Task: estimate the r²SCAN result for Ta₂ZnGa₂Al₃ in P4̄m2, #115.
Answer: per-atom electron population of the occupied Ga(4p) states 2.5, centroid of the occupied Ga 4p PDOS (EF = 0) -3.74 eV, per-atom electron population of the occupied Al(3p) states 2.1 and centroid of the occupied Al 3p PDOS (EF = 0) -4.20 eV

Q: What does r²SCAN give for Sc₃MnPd₂ in Pmmm, #47?
A: The per-atom electron population of the occupied Sc(3d) states is 1.8, the centroid of the occupied Sc 3d PDOS (EF = 0) is -2.03 eV, the per-atom electron population of the occupied Mn(3d) states is 5.6, the centroid of the occupied Mn 3d PDOS (EF = 0) is -2.74 eV, the per-atom electron population of the occupied Pd(4d) states is 9.3 and the centroid of the occupied Pd 4d PDOS (EF = 0) is -3.71 eV.